First-principles data

BiRhO3 (space group C2/m) / DFT-r2SCAN / Bi 6s orbital occupancy per atom: 1.7 / Bi 6s-band center vs. VBM (occupied states): -9.73 eV / Bi 6p orbital occupancy per atom: 1.4 / Bi 6p-band center vs. VBM (occupied states): -4.87 eV / Rh 4d orbital occupancy per atom: 7.3 / Rh 4d-band center vs. VBM (occupied states): -2.72 eV
tetragonal AgNbHf$_2$ (space group No. 123) / DFT-r2SCAN / Hf 5d orbital occupancy per atom: 3.0 / mean energy of the filled hafnium 5d states measured from the Fermi level: -1.65 eV / Nb 4d orbital occupancy per atom: 4.5 / mean energy of the filled niobium 4d states measured from the Fermi level: -1.47 eV / Ag 4d orbital occupancy per atom: 9.7 / mean energy of the filled silver 4d states measured from the Fermi level: -5.50 eV
Ni7Ga (space group Fm-3m) / DFT-r2SCAN / Ni 3d orbital occupancy per atom: 8.8 / mean energy of the filled nickel 3d states measured from the Fermi level: -2.20 eV / Ga 4s orbital occupancy per atom: 1.3 / mean energy of the filled gallium 4s states measured from the Fermi level: -7.89 eV / Ga 4p orbital occupancy per atom: 2.7 / mean energy of the filled gallium 4p states measured from the Fermi level: -4.59 eV
monoclinic Ga$_3$Mo$_4$Hf$_2$C$_3$ (space group No. 15) / DFT-r2SCAN / Hf 5d orbital occupancy per atom: 2.9 / mean energy of the filled hafnium 5d states measured from the Fermi level: -3.40 eV / Mo 4d orbital occupancy per atom: 5.1 / mean energy of the filled molybdenum 4d states measured from the Fermi level: -3.44 eV / Ga 4s orbital occupancy per atom: 1.1 / mean energy of the filled gallium 4s states measured from the Fermi level: -6.97 eV
triclinic C$_{12}$H$_{11}$NO$_3$ (space group No. 2) / r2SCAN+rVV10 / C 2p orbital occupancy per atom: 2.7 / C 2p-band center vs. VBM (occupied states): -4.52 eV / H 1s orbital occupancy per atom: 0.7 / H 1s-band center vs. VBM (occupied states): -5.28 eV / O 2p orbital occupancy per atom: 4.5 / O 2p-band center vs. VBM (occupied states): -3.28 eV
monoclinic Cu$_2$Ca$_6$Si$_7$ (space group No. 12) / DFT-r2SCAN / Cu 3d orbital occupancy per atom: 9.7 / mean energy of the filled copper 3d states measured from the Fermi level: -3.53 eV / Si 3p orbital occupancy per atom: 3.5 / mean energy of the filled silicon 3p states measured from the Fermi level: -2.40 eV
rhombohedral Al$_2$InAu$_4$La (space group No. 166) / DFT-r2SCAN / In 5s orbital occupancy per atom: 1.3 / mean energy of the filled indium 5s states measured from the Fermi level: -5.49 eV / In 5p orbital occupancy per atom: 2.2 / mean energy of the filled indium 5p states measured from the Fermi level: -3.56 eV / Al 3p orbital occupancy per atom: 2.3 / mean energy of the filled aluminum 3p states measured from the Fermi level: -3.83 eV
tetragonal Pa$_2$AcLaO$_8$ (space group No. 119) / DFT-r2SCAN / Ac 5f orbital occupancy per atom: 0.5 / Ac 5f-band center vs. VBM (occupied states): -1.57 eV / Pa 6d orbital occupancy per atom: 1.5 / Pa 6d-band center vs. VBM (occupied states): -3.06 eV / Pa 5f orbital occupancy per atom: 1.4 / Pa 5f-band center vs. VBM (occupied states): -1.56 eV
triclinic C$_{21}$H$_{19}$P (space group No. 1) / r2SCAN+rVV10 / C 2p orbital occupancy per atom: 3.1 / C 2p-band center vs. VBM (occupied states): -5.19 eV / H 1s orbital occupancy per atom: 0.7 / H 1s-band center vs. VBM (occupied states): -5.82 eV / P 3p orbital occupancy per atom: 3.0 / P 3p-band center vs. VBM (occupied states): -3.29 eV
LiIrGa2 (space group Fm-3m) / DFT-r2SCAN / Ir 5d orbital occupancy per atom: 8.2 / mean energy of the filled iridium 5d states measured from the Fermi level: -2.97 eV / Ga 4s orbital occupancy per atom: 1.1 / mean energy of the filled gallium 4s states measured from the Fermi level: -7.43 eV / Ga 4p orbital occupancy per atom: 2.2 / mean energy of the filled gallium 4p states measured from the Fermi level: -4.11 eV
TaTe3 (space group P21/m) / r2SCAN+rVV10 / Ta 5d orbital occupancy per atom: 4.0 / mean energy of the filled tantalum 5d states measured from the Fermi level: -3.25 eV / Te 5s orbital occupancy per atom: 1.8 / mean energy of the filled tellurium 5s states measured from the Fermi level: -11.98 eV / Te 5p orbital occupancy per atom: 4.2 / mean energy of the filled tellurium 5p states measured from the Fermi level: -3.76 eV
PdPtTeO6 (space group P-31c) / DFT-r2SCAN / Pd 4d orbital occupancy per atom: 8.4 / Pd 4d-band center vs. VBM (occupied states): -2.01 eV / Pt 5d orbital occupancy per atom: 7.6 / Pt 5d-band center vs. VBM (occupied states): -3.89 eV / Te 5s orbital occupancy per atom: 0.8 / Te 5s-band center vs. VBM (occupied states): -10.27 eV
NiPdUO6 (space group P42nm) / r2SCAN+U / Ni 3d orbital occupancy per atom: 8.1 / Ni 3d-band center vs. VBM (occupied states): -2.62 eV / Pd 4d orbital occupancy per atom: 7.8 / Pd 4d-band center vs. VBM (occupied states): -3.68 eV / U 6d orbital occupancy per atom: 1.6 / U 6d-band center vs. VBM (occupied states): -3.93 eV
NiTe2O5 (space group Pnma) / r2SCAN+U / O 2p orbital occupancy per atom: 5.1 / O 2p-band center vs. VBM (occupied states): -3.16 eV
tetragonal AgYAs$_2$ (space group No. 129) / DFT-r2SCAN / Y 4d orbital occupancy per atom: 2.1 / Ag 4d orbital occupancy per atom: 9.8 / mean energy of the filled silver 4d states measured from the Fermi level: -4.66 eV / As 4s orbital occupancy per atom: 1.6 / mean energy of the filled arsenic 4s states measured from the Fermi level: -10.66 eV / As 4p orbital occupancy per atom: 3.7
trigonal PaTlTeO$_6$ (space group No. 163) / DFT-r2SCAN / Pa 5f orbital occupancy per atom: 1.4 / Pa 5f-band center vs. VBM (occupied states): -2.12 eV / Te 5s orbital occupancy per atom: 0.7 / Te 5s-band center vs. VBM (occupied states): -9.75 eV / Te 5p orbital occupancy per atom: 1.2 / Te 5p-band center vs. VBM (occupied states): -5.59 eV
orthorhombic CrInS$_3$ (space group No. 36) / r2SCAN+rVV10 / In 5s orbital occupancy per atom: 1.0 / In 5s-band center vs. VBM (occupied states): -6.43 eV / In 5p orbital occupancy per atom: 1.5 / Cr 3d orbital occupancy per atom: 4.6 / Cr 3d-band center vs. VBM (occupied states): -2.15 eV / S 3p orbital occupancy per atom: 4.6
MgPdO3 (space group R3c) / DFT-r2SCAN / Pd 4d orbital occupancy per atom: 7.9 / Pd 4d-band center vs. VBM (occupied states): -3.64 eV / O 2p orbital occupancy per atom: 5.0 / O 2p-band center vs. VBM (occupied states): -2.81 eV
monoclinic Am$_2$O$_2$Br (space group No. 12) / DFT-r2SCAN / Br 4p orbital occupancy per atom: 5.3 / mean energy of the filled bromine 4p states measured from the Fermi level: -5.06 eV
monoclinic Al$_3$Ag$_7$Y$_2$ (space group No. 10) / DFT-r2SCAN / Y 4d orbital occupancy per atom: 2.0 / mean energy of the filled yttrium 4d states measured from the Fermi level: -2.12 eV / Ag 4d orbital occupancy per atom: 9.8 / mean energy of the filled silver 4d states measured from the Fermi level: -5.36 eV / Al 3p orbital occupancy per atom: 2.7 / mean energy of the filled aluminum 3p states measured from the Fermi level: -3.07 eV
monoclinic UAl$_2$O$_6$ (space group No. 12) / DFT-r2SCAN / O 2p orbital occupancy per atom: 4.8 / O 2p-band center vs. VBM (occupied states): -2.44 eV
tetragonal Fe$_4$NbP$_2$ (space group No. 136) / DFT-r2SCAN / Nb 4d orbital occupancy per atom: 4.4 / mean energy of the filled niobium 4d states measured from the Fermi level: -2.98 eV / Fe 3d orbital occupancy per atom: 6.8 / mean energy of the filled iron 3d states measured from the Fermi level: -2.67 eV / P 3p orbital occupancy per atom: 3.8 / mean energy of the filled phosphorus 3p states measured from the Fermi level: -5.68 eV
tetragonal Pd$_5$YGe (space group No. 123) / DFT-r2SCAN / Y 4d orbital occupancy per atom: 2.0 / mean energy of the filled yttrium 4d states measured from the Fermi level: -2.84 eV / Pd 4d orbital occupancy per atom: 9.3 / mean energy of the filled palladium 4d states measured from the Fermi level: -3.00 eV / Ge 4s orbital occupancy per atom: 1.4 / mean energy of the filled germanium 4s states measured from the Fermi level: -9.52 eV
triclinic TcFeF$_6$ (space group No. 2) / r2SCAN+U / Fe 3d orbital occupancy per atom: 6.1 / Fe 3d-band center vs. VBM (occupied states): -3.36 eV / Tc 4d orbital occupancy per atom: 4.5 / Tc 4d-band center vs. VBM (occupied states): -4.38 eV / F 2p orbital occupancy per atom: 5.6 / F 2p-band center vs. VBM (occupied states): -5.49 eV